With HSE06, we obtain for Na2GeN2 (C2/m) a V/N of 17 Å^3/atom. With PBEsol, we obtain for tetragonal CdTl2GeS4 (I-42m) a computed bandgap energy of 0.7 eV. With HSEsol, we obtain for tetragonal Na2K3Br5 (I4/mmm) a computed minimum vertical band gap of 5.152 eV. Calculations on Ti2V2C3 (R3m) (at 6 GPa) with WC yield a V/N of 10 Å^3/atom.